Simulation summary

compound & symmetry & case & functional & remark & result \\
\hline
orthorhombic Hg$_2$MgTe$_3$ & Imm2 & temperature: 300 & Boltzmann equation in r2SCAN+rVV10 & - & κ$_l$,avg (300 K, phonon BTE, r2SCAN) 0.58 W/m·K; lattice contribution to the thermal conductivity along the least conducting axis at 300 K, calculated by solving the BTE with the r²SCAN functional 0.44 W/m·K; r2SCAN Boltzmann-transport lattice thermal conductivity anisotropy (highest/lowest direction) at 300 K 1.59; mean ratio of phonon line width to phonon frequency at 300 K (DFT-BTE, r2SCAN) 7.79 %; r2SCAN BTE coherent share of κ$_{lat}$ at 300 K 15.14 % \\
MgZnS2 & Pna21 & temperature: 300 & Boltzmann equation in r2SCAN+rVV10 & - & κ$_l$,avg (300 K, phonon BTE, r2SCAN) 12.76 W/m·K; lattice contribution to the thermal conductivity along the least conducting axis at 300 K, calculated by solving the BTE with the r²SCAN functional 12.01 W/m·K; r2SCAN Boltzmann-transport lattice thermal conductivity anisotropy (highest/lowest direction) at 300 K 1.14; mean ratio of phonon line width to phonon frequency at 300 K (DFT-BTE, r2SCAN) 1.10 %; r2SCAN BTE coherent share of κ$_{lat}$ at 300 K 1.39 % \\
tetragonal ZnCuAgSiTe$_4$ & I$\bar{4}$ & temperature: 300 & Boltzmann equation in r2SCAN+rVV10 & - & κ$_l$,avg (300 K, phonon BTE, r2SCAN) 3.33 W/m·K; lattice contribution to the thermal conductivity along the least conducting axis at 300 K, calculated by solving the BTE with the r²SCAN functional 3.18 W/m·K; r2SCAN Boltzmann-transport lattice thermal conductivity anisotropy (highest/lowest direction) at 300 K 1.07; mean ratio of phonon line width to phonon frequency at 300 K (DFT-BTE, r2SCAN) 1.85 %; r2SCAN BTE coherent share of κ$_{lat}$ at 300 K 2.71 % \\
monoclinic Er$_3$TlTe$_2$ & C2/m & temperature: 300 & Boltzmann equation in r2SCAN+rVV10 & without scattering by electrons; metallic, and in good metals electrons carry most of the heat; the lattice part leaves out scattering by electrons, so may be too high & κ$_l$,avg (300 K, phonon BTE, r2SCAN) 6.90 W/m·K; lattice contribution to the thermal conductivity along the least conducting axis at 300 K, calculated by solving the BTE with the r²SCAN functional 5.77 W/m·K; r2SCAN Boltzmann-transport lattice thermal conductivity anisotropy (highest/lowest direction) at 300 K 1.49 \\